DFT results

Calculations on the aqueous conversion of [HfF5(H2O)2]⁻ (pentagonal bipyramidal, singlet) to [HfF5(H2O)]⁻ (octahedral, singlet) (water in the balanced reaction taken as liquid) with LC-ωPBE-D3(BJ)/SMD//B3LYP-D4 with no outer waters (remark: not checked against measurements) yield a standard Gibbs energy change (ΔG°, 25 °C) of -26.2 kJ/mol. Calculations on P on the Si site complexed with a C interstitial (P_Si–C_i) in 4H-silicon carbide (4H polytype, charge state -1, C1 symmetry, close to Cs) with PBEsol at r²SCAN's lattice yield a d(C–C) at the defect of 1.446 Å and a shortest P–C bond length at the defect of 1.638 Å. With r²SCAN+SOC, we obtain for cubic perovskite SrNbO3 (after r2SCAN structural relaxation) an average carrier speed at the Fermi level of 6.95 ×10⁵ m/s. With HSE06 hybrid DFT, we obtain for Ir on Si's site in α-Si3N4 (P31c) (on the 6c site with 4 N neighbours at a mean 1.74 Å) an Ir–N nearest-neighbour bond length for charge -5 of 2.00 Å and a magnitude of the Ir displacement from its lattice site for defect charge -5 of 0.88 Å. With PBE0-D3(BJ), we obtain for gaseous GaH2F a d_Ga-H (central atom-ligand bond) of 1.540 Å, a d_Ga-F (central atom-ligand bond) of 1.752 Å, an IAO atomic charge at the Ga center of 0.90 e and a net Bader charge on the Ga center of 1.44 e. With transition-state theory on r²SCAN+rVV10, we obtain for the reaction MoO2Cl2 → MoO2Cl2* (between the inhibitors) at a full inhibitor layer of ethanethiol (bound by EtSH → C2H5S* + ½ H2; 5.9 per nm²) on clean Mo(110) (1.54 nm² periodic slab, gas held at 10 Pa) (remark: not checked against measurements; from a constrained structure, not a true saddle; the inhibitors move aside, over an unknown barrier; the top may be a constrained point on the way into the layer; with estimated vibrations) a log10(k_rev/s⁻¹) at 400 °C of -5.7 and a log10 of the reactive sticking probability at 400 °C of -2.2. Calculations on the reaction HCl* + O* → OH* + Cl* on Si-terminated C49-TiSi2(021) (axes a < c < b) with RPBE//rev-vdW-DF2 (remark: not checked against measurements) yield a reaction energy with each species adsorbed separately of -1.04 eV. Calculations on gaseous ScS (name: scandium monosulfide) with binary-encounter-Bethe (BEB) theory on Hartree-Fock orbitals with an ωB97M-V threshold (remark: not checked against measurements; Hartree-Fock's electronic state may differ from DFT's) yield a total electron-impact ionization cross section at the peak of 9.93 Å² and an electron impact energy at maximum σ_ion of 48 eV. Calculations on the gas-phase dissociative ionization e⁻ + Ti(CF3)Cl3 → TiCl3⁺ + CF3 + 2 e⁻ with B2GP-PLYP-D3(BJ)//ωB97X-D3(BJ) (remark: not checked against measurements) yield a minimum energy thermochemically required for the reaction at 0 K of 10.85 eV. Calculations on an O-Al2 dangling bond near the amorphous-Al2O3/monolayer-WSe2 heterointerface (1.5 Å into the amorphous Al2O3 from interface 1, Fermi level at the VBM of monolayer WSe2, against H2 molecules) with HSE06+D3(BJ) (remark: one site in one model; not checked against measurements) yield a defect formation energy from the H-passivated site, charge state -1 of 1.44 eV. Calculations on polar orthorhombic (Pca21) HfO2 ((111)-oriented layer strained biaxially by +2%, whole-crystal polarization flip where former spacer layers turn polar and former polar layers turn into spacers) with r²SCAN+rVV10 (remark: this method missed its lab check; real films switch at far lower fields) yield a forward intrinsic coercive field (maximum-slope estimate from the switching path) of 14.5 MV/cm and an intrinsic coercive field from the maximum slope of the switching path, backward of 14.5 MV/cm. Calculations on fluorine loss from adsorbed SiF2I (SiF2I* → SiFI* + F*) on the Ni/Si-terminated NiSi(010) slab with bulk axes b < a < c with r²SCAN+rVV10//rev-vdW-DF2 (remark: the same calculation in rev-vdW-DF2 missed its lab check) yield an activation barrier relative to the adsorbed reactant of 0.47 eV. Calculations on dissociation of adsorbed RuHCl3 into RuCl3* and H* on Al-terminated RuAl(100) with harmonic transition-state theory on r²SCAN+rVV10//rev-vdW-DF2 (remark: the same calculation in rev-vdW-DF2 missed its lab check on barriers) yield a log10 of the forward rate coefficient in s⁻¹ at 200 °C of -0.7, a log10 of the forward rate coefficient in s⁻¹ at 300 °C of 1.8 and a log10 of the forward rate coefficient in s⁻¹ at 400 °C of 3.6. With DFT (PBEsol), we obtain for the Σ53 (6-41)[11-2] symmetric tilt grain boundary in bcc Ta (remark: not checked against measurements; may depend on the cell's size) an interfacial work of separation of 4.16 J/m2. Calculations on the band of the torsion of NH2 bonded to Ga (the highest in wavenumber of 4 such; one mode per cell) on NH2/NH3-terminated GaN(0001) (3:1 ratio, all surface Ga atoms capped) (cell area 1.0 nm²) with DFT (PBEsol) (remark: the slab has an unscreened polarization field) yield an ω_harm of 573 cm⁻¹. Calculations on Zr on the Y site (Zr_Y) in trigonal yttrium oxyfluoride with r2SCAN meta-GGA yield a Zr–O nearest-neighbour bond length for charge 0 of 2.12 Å, a magnitude of the Zr displacement from its lattice site for defect charge 0 of 0.18 Å, a Zr–O nearest-neighbour bond length for charge -2 of 2.17 Å and a magnitude of the Zr displacement from its lattice site for defect charge -2 of 0.33 Å. With r²SCAN+rVV10, we obtain for gadolinium-doped HfO2, monoclinic P21/c polymorph, 12.5% cation-site substitution, 3.12% of O sites vacant as compensation (cell and ions relaxed to zero stress, single Hf28Gd4O62 SQS cell) an average effective coordination number of Gd of 6.6, an average bond distance of Gd to its bonded neighbors of 2.306 Å, an average effective coordination number of Hf of 6.5, an average bond distance of Hf to its bonded neighbors of 2.121 Å, an average effective coordination number of O of 3.3 and an average bond distance of O to its bonded neighbors of 2.135 Å. With r²SCAN-D4/SMD//B3LYP-D4, we obtain for the aqueous cleavage of the Si-N bond of SiF3-N(SiH3)2 (a cluster model of silicon nitride) by water (helped by ethylenediamine) (3 further explicit waters, etchant at 1 mol/L, associative path) (remark: this method missed its lab check; no saddle was found, so a constrained structure stands in for it) a first transition-state free energy referenced to the reactants at infinite separation (silicon–oxygen bond formation, 25 °C) of 26.8 kJ/mol. With CCSD(T)//ωB97X-D3(BJ), we obtain for gaseous ZrMeCl2 (name: dichloro(methyl)zirconium) (remark: not checked against measurements) an IE_v of 7.67 eV, an IE_ad of 7.34 eV and a vertical first electron affinity of 1.11 eV. Calculations on the encounter complex for gas-phase conversion of SnCl2 and Al(CH3)3 into Sn(CH3)Cl and Al(CH3)2Cl by ligand exchange (spin-zero state) with ωB97X-D3(BJ) yield a d(Sn–Cl) for the bond broken by the reaction of 2.35 Å, a Mayer bond order of the Sn–Cl bond broken in the reaction of 0.98, a d(Al–C) for the bond broken by the reaction of 2.00 Å, a Mayer bond order of the Al–C bond broken in the reaction of 0.89, a tin–carbon distance for the bond that the reaction forms of 2.81 Å and a Mayer bond order of the new Sn–C bond made by the reaction of 0.24. With rev-vdW-DF2, we obtain for dissociation of adsorbed SiBrI3 into SiBrI2* and I* on Si-terminated NbSi2(10-12) (remark: it probably has a faster way to split) a breaking Si-I bond distance at the TS of 2.76 Å, a magnitude of the imaginary frequency at the transition state in the rigid-slab approximation of 15 cm⁻¹, a q_ads(TS), net Bader charge of -0.28 e and a ΔZPE‡ (forward) of -0.01 eV. With RPBE on rescaled r²SCAN geometries, we obtain for O at a vacancy trap on the Al sublattice of Al3 Ru2 (I4/mmm) (the lowest of the inequivalent Al sites, O next to 4 Al and 1 Ru, one Ru atom moved from its own site to a site of Al, including the vacancy's formation, O taken from O2 gas, removed Al referred to the pure element) (remark: not checked against measurements) an energy of solution ΔE_sol (ZPE not included) of 1.05 eV and a heat of solution with the ZPE correction calculated in r2SCAN of 1.08 eV. Calculations on the gas-phase silylation Al(CH3)2Cl + SiHCl3 → Al(SiCl3)(CH3)2 + HCl with ωB97M-V//ωB97X-D3(BJ) (remark: not checked against measurements; the saddle lies below the separated products) yield a 298 K activation enthalpy for the singlet channel measured from the separated-reactant asymptote of 161.2 kJ/mol. With rev-vdW-DF2//r²SCAN+rVV10, we obtain for the reaction O-H* + MoO2Cl2 → O-MoO2Cl* + HCl at a full inhibitor layer of (dimethylamino)trimethylsilane (bound by SiMe3(NMe2) + H* → SiC3H9* + C2H7N; 2.5 per nm²), less one molecule per cell, on amorphous Si2N2O surface terminated with 1.7 NH2, 3.4 OH and 3.4 NH groups per nm² (1.18 nm² supercell) (remark: not checked against measurements; its edge-sharing tetrahedra may be unusually reactive; one patch of a glass that a learned potential made; the slab has a lower form) a transition-state energy relative to the separated reactants of -0.47 eV, a transition-state energy relative to the adsorbed state of 0.42 eV and an overall reaction energy, separated reactants to separated products of -0.23 eV.